When the (001) surface of Rh2Sn (Pnma) (8.0 Å film) is calculated with r²SCAN, the calculated band-gap energy is 0.00 eV.
We ran r²SCAN on a neutral Ga-on-Al antisite in ScGa3Al2N6 (P-4m2) (48-atom cell) and found that its mean outward relaxation of the nearest neighbours around the defect is 0.049 Å and its max. displacement of host atoms is 0.050 Å.